Calculations on tetragonal Pt8Co2ZnHg [I4/mmm, No. 139] with GGA-PBEsol yield a bulk modulus B0 of 241 GPa. Calculations on monoclinic Ga2SbTeSe3 [Cm, No. 8] with r²SCAN yield an average volume per atom of 28 A^3/atom. With GGA-PBEsol, we obtain for monoclinic Ba2N2F [C2/c, No. 15] a bulk modulus B0 of 44 GPa. Calculations on tetragonal MgZnSi2As4 [I-4, No. 82] with GGA-PBEsol (remark: doubtful) yield a static εr of 14. With GGA-PBEsol, we obtain for YAu5 [F-43m] an electronic DOS in a window of about ±0.2 eV centered on the Fermi energy of 0.500 states/eV per atom, a polycrystalline shear modulus in the Voigt-Reuss-Hill approximation of 37.28 GPa, an isotropic Young's modulus in the Voigt–Reuss–Hill (VRH) scheme of 103.0 GPa, a c11 of 186.6 GPa, a c12 of 124.1 GPa and a c44 of 41.93 GPa. With MACE-MPA-0 (machine-learned potential), we obtain for tetragonal LaHfPd2 [P4/mmm, No. 123] a formation energy per atom of -0.7 eV/atom. Calculations on LiAgTe [Cmme] with MACE-MPA-0 (machine-learned potential) yield a formation energy per atom of -0.5 eV/atom. Calculations on hexagonal Re9CN2 [P-62m, No. 189] with RPA@r2SCAN yield a ΔH_mix relative to Re3N (P-6m2) and Re3C (P-6m2) of 11.14 meV atom⁻¹. With evGW@r2SCAN, we obtain for monoclinic Rb2YScSe4 [P2/m, No. 10] a calculated direct gap Eg,dir of 3.818 eV. Calculations on orthorhombic Ag3NiCu2Sn2 [Amm2, No. 38] with SevenNet-0 (machine-learned potential) yield an average volume per atom of 17 A^3/atom. With HSE, we obtain for tetragonal SrSO4 (strontium sulphate) [I4_1/amd, No. 141] (keeping the CaSO4 lattice) a calculated bandgap energy of 8.6 eV. Calculations on tetragonal Al3PAs2 [I-4m2, No. 119] ((001) in-plane biaxial strain of +1%) with GGA-PBEsol yield an energy difference ΔE with respect to the unstrained lattice of 1.515 meV atom⁻¹ and an average in-plane normal stress (+ tensile, − compressive) of 1.105 GPa.